Simulation summary

formula	space group	system	functional	average volume per atom [Å^3/atom]
Tl3VSe4	I-43m	+1.5% biaxial strain in the (111) plane	PET-OMAD-S (machine-learned potential)	28
HfO4Sn	C2/c, No. 15	-	rev-vdW-DF2	11
Ca3Cl3S2SeTl3	Cm, No. 8	uniaxial strain ε = +2% along [100]	rVV10	29
CoMnZn4	P4/mmm, No. 123	uniaxial strain ε = -3% along [100]	HSE	14